DFT results

## NbFe2Pd9 [P4/mmm], neutral Pd vacancy (site 1 of 4), 48-atom cell
PBEsol results
remark: not the ground state
average outward breathing displacement of the defect's nearest neighbours: -0.056 angstrom
greatest distance moved by any host atom: 0.060 angstrom